Crystal  Space group  System  Theory  Remark  Result
Zr2Ni4ZnAl  P-3m1  (10-10) surface, 7.0 Å film  r2SCAN meta-GGA  -  average DOS within approximately ±0.2 eV of the Fermi level 0.601 states/eV per atom
Ru3Co2  P-3m1  (10-10)-oriented surface, 4.6 Å thick  DFT (PBEsol)  -  average DOS within approximately ±0.2 eV of the Fermi level 1.564 states/eV per atom; spin polarization near E_F -10.08 %; maximum local spin moment 1.615 μB
cubic ZrAl3  -  (111)-oriented surface, 4.7 Å thick  DFT-LDA  doubtful  average DOS within approximately ±0.2 eV of the Fermi level 0.863 states/eV per atom
VNb2TaO8  Imm2  (010)-oriented surface, 3.4 Å thick  DFT (PBEsol)  not the ground state  average DOS within approximately ±0.2 eV of the Fermi level 0.384 states/eV per atom; spin polarization near E_F 84.51 %; maximum local spin moment 1.880 μB
CaIr4Si2  P4_2/mnm  (001)-oriented surface, 3.8 Å thick  r2SCAN meta-GGA  -  average DOS within approximately ±0.2 eV of the Fermi level 0.718 states/eV per atom
Au5Ag2In3  C2/c  (001)-oriented surface, 7.7 Å thick  DFT (PBEsol)  -  average DOS within approximately ±0.2 eV of the Fermi level 0.381 states/eV per atom
Nb2V3Al  P6_3/mmc  (10-10)-oriented surface, 4.2 Å thick  SG4  -  average DOS within approximately ±0.2 eV of the Fermi level 1.355 states/eV per atom
V5Al3  I-4m2  (100)-oriented surface, 9.2 Å thick  WC  -  average DOS within approximately ±0.2 eV of the Fermi level 0.943 states/eV per atom